DFT results

formula	space group	case	functional	lattice strain perpendicular to the (001) planes [%]
MnFeNi6	P4/mmm	-0.8% equibiaxial strain in (001)	LDA	0.906